Calculated properties

| Crystal | Symmetry | Case | Theory | Remark | Result |
|---|---|---|---|---|---|
| elemental ruthenium | P6$_3$/mmc | cleavage along the (11-20) plane, cut between atomic planes 1.35 Å apart | PBEsol on rescaled r²SCAN geometries | not checked against measurements; may be of another magnetic state | relaxed work of separation W$_{sep}$ in the 1×1 surface cell (both surfaces combined) 7.77 J/m2; unrelaxed work of separation (both surfaces combined) 7.94 J/m2; peak cohesive stress in unrelaxed cleavage, approximated by the stress at r2SCAN's peak-stress opening 47.7 GPa |
| copper | Fm-3m | decohesion at a (111) layer of interstitial hydrogen atoms, 36.17 H per nm² or 2 per primitive cell of the plane, neutral cell, cut between atomic planes 2.06 Å apart | RPBE on rescaled r²SCAN geometries | not checked against measurements; the guests by themselves already part the crystal | relaxed W$_{sep}$ (total for the two surfaces) -0.156 J/m2 |
| carbon | Fd-3m | cleavage along the (100) plane, cut between atomic planes 0.89 Å apart | r²SCAN+rVV10 on r²SCAN geometries | not checked against measurements | relaxed work of separation W$_{sep}$ in the 1×1 surface cell (both surfaces combined) 18.49 J/m2; unrelaxed work of separation (both surfaces combined) 19.22 J/m2; peak cohesive stress in unrelaxed cleavage, approximated by the stress at r2SCAN's peak-stress opening 223.4 GPa |
| carborundum | F-43m | cleavage along the (110) plane, cut between atomic planes 1.54 Å apart, with Si and C outermost on both sides | r²SCAN+rVV10 on r²SCAN geometries | not checked against measurements | relaxed work of separation W$_{sep}$ in the 1×1 surface cell (both surfaces combined) 6.87 J/m2; unrelaxed work of separation (both surfaces combined) 8.57 J/m2; peak cohesive stress in unrelaxed cleavage, approximated by the stress at r2SCAN's peak-stress opening 58.6 GPa |
| Al | Fm-3m | cleavage through a sheet of W on Al sites in the (111) plane, 3.63 W per nm² or 1 per 4 primitive cells of the plane, neutral cell, cut between atomic planes 2.30 Å apart | PBEsol on rescaled r²SCAN geometries | not checked against measurements | relaxed W$_{sep}$ (total for the two surfaces) 2.34 J/m2 |
| gallium monophosphide | F-43m | cleavage along the (110) plane, cut between atomic planes 1.93 Å apart, with Ga and P outermost on both sides | HSE06 on r²SCAN geometries | not checked against measurements | relaxed work of separation W$_{sep}$ in the 1×1 surface cell (both surfaces combined) 1.722 J/m2 |
| tantalum(IV) carbide | Fm-3m | cleavage along the (110) plane, with a stepped cut in a cell of 4.46 × 6.31 Å | RPBE on rescaled r²SCAN geometries | not checked against measurements; may be of another magnetic state; may depend on the slab's thickness | relaxed work of separation W$_{sep}$ for the lowest-energy structure found with r2SCAN (both surfaces combined) 4.26 J/m2 |
| cobalt metal | Fm-3m | cleavage along the (111) plane, cut between atomic planes 2.00 Å apart | DFT-PBEsol | not checked against measurements | relaxed work of separation W$_{sep}$ in the 1×1 surface cell (both surfaces combined) 4.92 J/m2; unrelaxed work of separation (both surfaces combined) 5.02 J/m2; critical cleavage stress σ$_c$ for rigid separation 35.9 GPa; critical opening δ$_c$ at peak cohesive stress 0.55 Å; rigid W$_{sep}$ per broken bond 0.54 eV |
| elemental bismuth | R-3m | cleavage along the (01-12) plane, A7 structure, cut between atomic planes 3.07 Å apart | DFT-r2SCAN | not checked against measurements; may depend on the slab's thickness | relaxed work of separation W$_{sep}$ in the 1×1 surface cell (both surfaces combined) 0.582 J/m2 |
| nickel monoaluminide | Pm-3m | cleavage along the (211) plane, cut between atomic planes 1.17 Å apart, with Ni and Al outermost on both sides | r²SCAN+rVV10 on r²SCAN geometries | not checked against measurements | relaxed work of separation W$_{sep}$ in the 1×1 surface cell (both surfaces combined) 4.85 J/m2; unrelaxed work of separation (both surfaces combined) 5.14 J/m2; peak cohesive stress in unrelaxed cleavage, approximated by the stress at r2SCAN's peak-stress opening 29.9 GPa |
| elemental silicon | Fd-3m | cleavage along the (211) plane, a cut that shares one atomic plane's atoms between the two sides, reconstructed in a cell of 3.85 × 18.84 Å | r²SCAN+rVV10 on r²SCAN geometries | not checked against measurements; may depend on the slab's thickness; the slab may have begun to change phase, so it may depend on the thickness | relaxed work of separation W$_{sep}$ for the lowest-energy structure found with r2SCAN (both surfaces combined) 3.35 J/m2 |
| tungsten silicide | I4/mmm | cleavage along the (103) plane, C11b structure, cut between atomic planes 2.00 Å apart, with W and Si outermost on both sides | PBEsol on rescaled r²SCAN geometries | not checked against measurements | relaxed work of separation W$_{sep}$ in the 1×1 surface cell (both surfaces combined) 5.35 J/m2; unrelaxed work of separation (both surfaces combined) 5.66 J/m2; peak cohesive stress in unrelaxed cleavage, approximated by the stress at r2SCAN's peak-stress opening 46.4 GPa |
| platinum | Fm-3m | cleavage along a (111) plane doped with Cu at Pt sites, 3.72 Cu per nm² or 1 per 4 primitive cells of the plane, neutral cell, cut between atomic planes 2.27 Å apart | DFT-r2SCAN | not checked against measurements; a lower, probably false magnetic state was set aside | relaxed W$_{sep}$ (total for the two surfaces) 3.66 J/m2 |
| hafnium disilicide | Cmcm | cleavage along the (010) plane, C49 structure, axes c < a < b, with a stepped cut in a cell of 3.64 × 7.31 Å | DFT-r2SCAN | not checked against measurements | relaxed work of separation W$_{sep}$ for the lowest-energy structure found with r2SCAN (both surfaces combined) 3.32 J/m2 |
| tantalum(III) nitride | P-6m2 | cleavage along the (11-22) plane, WC-type structure, cut between atomic planes 1.03 Å apart, with Ta and N outermost on both sides | PBEsol on rescaled r²SCAN geometries | not checked against measurements | relaxed work of separation W$_{sep}$ in the 1×1 surface cell (both surfaces combined) 6.93 J/m2; unrelaxed work of separation (both surfaces combined) 7.60 J/m2; peak cohesive stress in unrelaxed cleavage, approximated by the stress at r2SCAN's peak-stress opening 60.7 GPa |